DFT results

reaction Pt(CH3)2(Cp)* → Pt(CH3)2* + (Cp)* on Si-terminated PtSi(011) (axes b < a < c) by harmonic transition-state theory on rev-vdW-DF2 (remark: this method missed its lab check on barriers; the barrier may be far too high, as the path may not begin at the reactant's lowest pose) -> log10 of the forward rate constant in s⁻¹ (200 °C) 10.5, log10 of the forward rate constant in s⁻¹ (300 °C) 11.1, log10 of the forward rate constant in s⁻¹ (400 °C) 11.5
gaseous Mo(CO)5(PH3) by PBE0-D3(BJ) -> shortest Mo-C distance (centre to ligand) 2.004 Å, longest Mo-C distance (centre to ligand) 2.041 Å, Mo-P distance (centre to ligand) 2.482 Å, intrinsic atomic orbital charge on the central Mo 0.13 e, Bader charge on the central Mo 1.23 e